Simulation summary

PBEsol on r2SCAN+rVV10 geometries run on rutile TiO2 with 1 Ti replaced by Zn and 1 oxygen vacancy in a supercell of 16 formula units, most stable configuration found, cell and ions fully relaxed, Cm symmetry, ideal rutile axes (a ≤ b) (remark: not checked against measurements) finished: site-averaged aa component of the O Born effective charge tensor = -2.92 e, mean O BEC along b = -2.92 e, mean O Born charge Z* parallel to the c axis = -3.56 e